Computed values

WC gives a (100)-oriented KAuCl2 surface in C2/m (t_film = 12.2 Å) an E_vac − E_CBM of 2.65 eV.